formula; space group; theory; average distance from the Mo site to its 16 nearest neighbors [Å]
NiCoCr₆Mo₂Nb₂; P2/m; r²SCAN; 2.830